Formula; Symmetry; Case; Functional; Remark; Result
Pt(MeCp)Me3 adsorbed on amorphous InGaZnO4 with 6.9 OH per nm²; -; adsorbed as the whole molecule, 0.86 per square nanometre; rev-vdW-DF2//r²SCAN+rVV10; "not checked against measurements; one small patch, and a learned potential made the glass; the surface is metastable, as it has a lower form"; ΔE_ads (negative means binding) -0.79 eV
alpha-quartz SiO2; P3221; boron–boron defect pair (B_Si–B_Si), lowest formation energy configuration for each q; HSE06; "the supercell may bias an open shell's anisotropy; not checked against measurements"; "formation enthalpy change ΔHf of the defect (q = -1, EF = E_VBM) at -1.5% hydrostatic volumetric strain -86 meV; formation enthalpy change ΔHf of the defect (q = -1, EF = E_VBM) at +1.5% hydrostatic volumetric strain 80 meV; ΔE_form (-2% biaxial strain, (001) plane, q = -1, EF at VBM) -185 meV; ΔE_form (+2% biaxial strain, (001) plane, q = -1, EF at VBM) 154 meV; change in defect formation energy at -1% strain under uniaxial stress along [100] for charge state -1, most favorable orientation, Fermi level at the VBM -55 meV; change in defect formation energy at +1% strain under uniaxial stress along [100] for charge state -1, most favorable orientation, Fermi level at the VBM 18 meV"